Computed values

| formula | functional | remark | bond dissociation energy at 0 K [eV] |
|---|---|---|---|
| SiHBr → SiH + Br (gas phase) | B2GP-PLYP-D3(BJ)//ωB97X-D3(BJ) | not checked against measurements | 3.69 |